{"formula": "TiGeO4", "sg": "Pmc21", "case": "nitrogen dopant on an oxygen site (next to 2 Ge and 1 Ti), 1 in 16", "xc": "DFT-r2SCAN", "substitution energy [eV]": 4.83}
{"formula": "alpha-tin", "case": "iridium at a substitutional site, 1 in 32", "xc": "DFT-PBEsol", "substitution energy [eV]": 1.45}